[r2SCAN on HSE06 geometries] monoclinic hafnia, carbon-carbon pair (C_{O}–C_{O}), charge -1, spin 1/2, on the O site with 4 Hf at a mean 2.20 Å and the O site with 3 Hf at a mean 2.08 Å, about C1 symmetry, nucleus: Hf with 5 O at 2.03 to 2.46 Å and 2 C at 2.12 to 2.17 Å, 2.17 Å from the atom with the most spin (remark: hardly checked against measurements for such a metal; the orbital term is left out, and may be large; the isotropic part lacks core polarization): isotropic hyperfine coupling constant of ¹⁷⁷Hf = -16.3 MHz, ¹⁷⁷Hf anisotropic hyperfine parameter b (A∥ = a + 2b) = -0.46 MHz